First-principles data

- Hf4 Mo1 Ti1 in Amm2, 8 GPa: DFT (r2SCAN) longest distance from Mo to its first shell of neighbours 2.886 Å, change in volume -5.843 %
- Mo7 W5 in P2/m, (001) plane strained biaxially by +2%: DFT (r2SCAN) longest distance from Mo to its first shell of neighbours 2.796 Å, strain normal to the (001) plane -1.584 %
- Mo7 Ti1 in Cmmm, (100) plane strained biaxially by -1%: DFT (r2SCAN) longest distance from Mo to its first shell of neighbours 2.735 Å, strain normal to the (100) plane 0.720 %
- Mo5 Nb2 in C2/m, (001) plane strained biaxially by +3%: DFT (r2SCAN) longest distance from Mo to its first shell of neighbours 2.868 Å, strain normal to the (001) plane -2.227 %
- Mo4 Sn1 V1 in Cmmm: DFT (r2SCAN) longest distance from Mo to its first shell of neighbours 3.277 Å
- Ir1 Mo2 Pt5 in Amm2: DFT (r2SCAN) longest distance from Mo to its first shell of neighbours 2.786 Å
- Al1 Mo4 Ti1 in C2/m, under uniaxial strain of -1.5% in the [001] direction: DFT (r2SCAN) longest distance from Mo to its first shell of neighbours 3.286 Å, mean transverse strain 0.428 %
- wolframite-type nickel(II) molybdate in P2/c, (001) plane strained biaxially by -3%: hybrid DFT (HSE06) longest distance from Mo to its first shell of neighbours 2.108 Å, strain normal to the (001) plane 2.397 %